formula; space group; system; theory; result
CrO2 (chromium dioxide); Fm-3m; using the WO2 cell parameters; HSE06; largest spin moment on one atom 2.341 μB
La2PtPdP2; P-6m2; -2% biaxial strain in the (0001) plane; SOGGA; volume 19.9 Å³/atom
Fe-Pb compound FePb2; I4/mcm; -; TM; "density of states within about 0.2 eV of the Fermi level 0.627 states/eV per atom; spin polarisation near the Fermi level -23.88 %; largest spin moment on one atom 2.479 μB"
Cr3N (chromium nitride); P6_322; (0001) in-plane biaxial strain of -3%; r2SCAN; theoretical band gap 0.00 eV